DFT results

[r2SCAN on HSE06 geometries] w-AlN, complex formed by a Sc substitutional on Al and a C substitutional on N (Sc_Al–C_N), charge 0, spin 1/2, about C3v symmetry, nucleus: Al with 4 N at 1.90 to 1.91 Å, 2.84 Å from the atom with the most spin (remark: the isotropic part lacks core polarization): isotropic ²⁷Al hyperfine coupling a = 1.17 MHz, axial ²⁷Al hyperfine coupling b (A∥ = a + 2b) = 0.29 MHz
[HSE06] alpha-Al2O3 [R-3c], Ga on Al's site next to interstitial Cu, charge 0, spin 1/2, about C3 symmetry, nucleus: Al with 6 O at 1.87 to 1.95 Å and 1 Cu at 2.28 Å, 4.37 Å from the atom with the most spin (remark: this charge is never the stable one; the isotropic part lacks core polarization): isotropic ²⁷Al hyperfine coupling a = 4.88 MHz, axial ²⁷Al hyperfine coupling b (A∥ = a + 2b) = 0.75 MHz